Calculations on the reaction H2O* → OH* + H* on Ir(211) precovered with 1.6 (EtCp) per nm² (1.82 nm² cell) with r²SCAN+rVV10//rev-vdW-DF2 (remark: the same calculation in rev-vdW-DF2 missed its lab check on clean surfaces' barriers) yield an ETS − EIS, with the adsorbed reactant as initial state of 0.57 eV and a reverse barrier height, Eb,rev, from products at infinite separation on the surface of 1.44 eV.
Calculations on a nearest-neighbor S_As–Mg_Ga pair in cubic GaAs (charge 0, C3v symmetry) with HSE06 at r²SCAN's lattice yield a mean bond length d_S–Ga from the defect S to its 3 nearest Ga atoms (64-atom host supercell, 1×1×1 k-mesh) of 2.447 Å and a Mg–S bond length at the defect (64-site supercell, single k-point) of 2.492 Å.
With LC-ωPBE-D3(BJ)/SMD//B3LYP-D4, we obtain for the aqueous cleavage of the Ga-O bond of Ga(OH)2(H2O)-OZn(OH)(H2O)2 (a cluster model of an oxide of In, Ga, Zn or Sn, such as IGZO or ITO) by oxalic acid (3 further explicit waters, etchant at 1 mol/L, a path on which the metal first binds the new group) (remark: this method missed its lab check; includes the metal's uptake of water; the metal may hold too few waters; forms with a further bridge, which can be much lower, were left out) a ΔGRC relative to isolated reactants (T = 25 °C) of -54.5 kJ/mol, a Gibbs free energy change at 25 °C from the separated reactants to transition state 1 (Ga-O bond-forming step) of -19.1 kJ/mol, a relative Gibbs energy ΔG of INT2 (bond uncleaved, incoming non-water group bound to the metal, 25 °C, separated reactants as zero) of -76.9 kJ/mol, a G(TS3, Ga-O breaking + H transfer) − G(separated reactants) at 25 °C of -21.1 kJ/mol and a relative Gibbs energy of the post-reaction complex (25 °C, separated reactants as zero) of -57.5 kJ/mol.
Calculations on near-interface O interstitial in Si2N2O/Si(001) (1.8 Å into the Si from interface 2, bonded to 2 Si at charge 0, bonded to 2 Si at charge -2, Fermi level at the VBM of Si, against O2 molecules) with DFT (r2SCAN) (remark: one site in one model; not checked against measurements) yield an E^f (q = 0) of -3.80 eV, an E^f (q = -1) of -0.56 eV and an E^f (q = -2) of -0.10 eV.
With r²SCAN ΔSCF on r²SCAN+rVV10 geometries, we obtain for a surface Hf atom (bonded to 6 O, and to O of the adsorbate; 1.3 Å below the adsorbate-free surface's top heavy atom; one of 2 alike) beside intact adsorbed Si(OEt)4 on bare monoclinic HfO2(-111) (coverage 0.76 per nm²) (remark: its lab check passed, but had no case like this; its calibration, in a metal, may not carry over; less sure for a transition metal in a compound) an EB(Hf 4f7/2) (adsorbate-free surface E_vac = 0, calibrated to one experimental line) of 21.78 eV.
With ωB97M-V/SMD//B3LYP-D4, we obtain for Si–N bond cleavage in Si(NH2)2(OH)-NH2 (a silicon nitride cluster model) by HF2⁻ with NH4⁺ in aqueous solution (3 further explicit waters, etchant at 1 mol/L, its parts already together, associative path) (remark: this method missed its lab check; the change with temperature is unreliable; ωB97M-V's Si-N barriers are far below those from measured etch rates) a Gibbs free energy barrier at 80 °C (largest rise from the reactants or any preceding minimum, including off-path minima) of 27.1 kJ/mol and a log10 of the per-bond transition state theory rate in s⁻¹ at 80 °C with 1 M preformed etchant complex of 8.9.
Calculations on BAs (F-43m) with Sn on 3.12% of the B sites (1.1×10²¹ cm⁻³) (periodic array of neutral dopants, at the undoped r2SCAN lattice, no spin-orbit coupling) with LAK on r²SCAN geometries (remark: the same calculation in HSE06 missed its lab check) yield a computed bandgap shift of the undoped host with the same number of added electrons and a uniform compensating background of -0.009 eV, a m*e,opt of the undoped host at matched carrier density with jellium compensation of 0.377 m₀ and an unscreened plasma frequency of the undoped host with the same number of electrons in a jellium background of 2.04 eV.
Calculations on Ni(CH2CHCH) adsorbed on Al-terminated NiAl(100) with RPBE//rev-vdW-DF2 (remark: the same calculation in rev-vdW-DF2 missed its lab check) yield a formation energy (reference species: Ni(s), CH4(g), H2(g)) of 2.43 eV.
With DFT (r2SCAN), we obtain for a Ga atom (bonded to 4 O; 3.75 Å from the defect) at an O vacancy holding two H (charge +2; as one H on metal and a hydroxyl; the missing O was bonded to 3 Ga; nearest metals Ga at 1.8 Å, Ga at 1.8 Å, Ga at 2.5 Å, Ga at 3.3 Å and Ga at 3.4 Å) in a-GaZnO (Ga:Zn = 5:1) (remark: not checked against measurements; a learned potential made the glass; without the cell's charged background, about 0.2 eV higher per unit of positive charge; with the core hole its sign may differ) a Ga 1s binding energy shift without final-state effects, relative to the Ga average in the defect-free film of -0.28 eV and a Ga 1s BE shift (initial state only, same atom, defective minus pristine) of 0.03 eV.
Calculations on a nearest-neighbor O_i–C_i pair in 4H-SiC (space group P63mc) (net spin 0 μB at charge +2 and 1 μB at charge +1) with HISS (remark: from an extrapolated curve; such barriers missed their lab check, and real ones can be far lower) yield a classical electron capture barrier at charge +2 from the configuration coordinate diagram of 2.33 eV.
Calculations on an In atom (bonded to 5 O; to 6 O without the defect; 2.29 Å from the defect) at an O vacancy with one H 2.3 Å away (charge -1; as H on metal; the missing O was bonded to 2 In and 2 Zn; the metals nearest to the vacant site are Zn at 1.6 Å, In at 1.8 Å, Zn at 1.9 Å, In at 2.3 Å and Ga at 3.4 Å) in a-InGaZnO4 (cooling rate 270 K/ps) with DFT (r2SCAN) (remark: such values missed their lab check, which had only other elements; a learned potential made the glass; it may ionize in a larger cell; metals trap two of the electrons, and in HSE06 such forms are almost never as stable as charge +1) yield a ¹¹⁵In quadrupolar coupling constant C_Q of 246 MHz and an electric field gradient asymmetry parameter of 0.45.
Calculations on an In atom (with a share of the trapped electrons; neighbours O at 2.10, 2.13, 2.16 and 2.24 Å; nearest metal In at 2.83 Å; 2.65 Å from the defect) at interstitial H (charge -1; as a hydroxyl; nearest metals Zn at 2.4 Å, In at 2.7 Å, In at 2.8 Å, In at 2.8 Å and Ga at 3.4 Å) in amorphous multicomponent oxide with In, Ga and Zn cations in a mole ratio of 4:2:3 with HSE06 ΔSCF on r²SCAN geometries (remark: not checked against measurements; a learned potential made the glass; it may ionize in a larger cell; metals trap two of the electrons, and in HSE06 such forms are almost never as stable as charge +1; includes a lasting rearrangement of the glass; without the cell's charged background, about 0.2 eV higher per unit of positive charge) yield a ΔEB(In 3d) with respect to the pristine-film In average of -0.16 eV.
Calculations on a nearest-neighbor Se_Si–As_Si pair in diamond cubic Si (charge 0, spin 1/2, about C3v symmetry, nucleus: Si with 4 Si at 2.36 Å, 3.68 Å from the atom with the most spin, mean of 6 alike) with DD-PBE0 on HSE06 geometries (remark: probably depends on the cell's size) yield a local spin population from Voronoi analysis of 0.013 electrons.
With harmonic transition-state theory on r²SCAN+rVV10//rev-vdW-DF2, we obtain for the elementary step IrCl(CO)3* → Ir(CO)3* + Cl* on IrAl(110) (Al/Ir termination, C2H5 precoverage 3.9 nm⁻²) (1.02 nm² cell) (remark: the same calculation in rev-vdW-DF2 missed its lab check on clean surfaces' barriers; the saddle has no imaginary mode on a rigid slab; may be too fast, as any rise to the separated fragments isn't counted) a log10 of the forward rate coefficient in s⁻¹ at 200 °C of 8.7, a log10 of the forward rate coefficient in s⁻¹ at 300 °C of 9.4 and a log10 of the forward rate coefficient in s⁻¹ at 400 °C of 9.8.
With RPBE//r²SCAN+rVV10, we obtain for the ligand transfer F* + BBr3 → Br* + BFBr2, which hands Br to a top Ga atom (originally bonded to 5 F) on fivefold-coordinated site on GaF3(01-12) (2.01 nm² cell) (remark: not checked against measurements) a binding energy of the reactant on the surface before reaction (negative if bound) of 0.08 eV, an energy of the separated products relative to the separated reactants of -0.56 eV, a final-state energy before desorption, relative to the separated reactants of 0.14 eV and a ΔE_des of the gaseous product of -0.70 eV.
Calculations on one NH3 molecule in Si-rich a-SiN:H with 13 at.% H (Si52N56H16 model) (at one cell's bottleneck, centred 1.74 Å from the nearest atom of the undisturbed glass, closest contact H to N 1.57 Å, at the transition state) with r²SCAN+rVV10 (remark: the glass is a bond-switching model; for the intact gas, which may also react with the glass; the gas reacts beyond the saddle; a lower path may be missing) yield a highest harmonic frequency from the guest-only partial Hessian of 3410 cm⁻¹, a guest harm. vib. freq. (2nd highest, glass fixed) of 3330 cm⁻¹, a 3rd highest harmonic normal-mode frequency of the gas species with the glass network fixed of 2550 cm⁻¹, a 4th highest harmonic vibrational wavenumber of the guest in the rigid glass of 1680 cm⁻¹, a 5th highest harmonic vibrational wavenumber of the guest in the rigid glass of 1460 cm⁻¹ and a 6th highest harmonic vibrational wavenumber of the guest in the rigid glass of 1370 cm⁻¹.